the Cu-Fe-Ga compound Cu₂FeGa (space group P4/mmm) was studied in DFT-r2SCAN, where its wavelength of the dip in R(λ) equals 550 nm and its reflectivity at the bottom of the spectral dip equals 63 %.
the Y-Ir-Pd-In compound Y₃Ir₂PdIn₃ (space group P-62m) was studied in DFT-r2SCAN, where its wavelength of the dip in R(λ) equals 640 nm and its reflectivity at the bottom of the spectral dip equals 46 %.
Within DFT-r2SCAN, calcium copper silicide (CaCu₄Si₂) (space group I4/mcm) is found to have a wavelength of the dip in R(λ) of 590 nm and a reflectivity at the bottom of the spectral dip of 40 %.
MgZrGe (space group Pnma) was studied in DFT-r2SCAN, where its wavelength of the dip in R(λ) equals 510 nm and its reflectivity at the bottom of the spectral dip equals 46 %.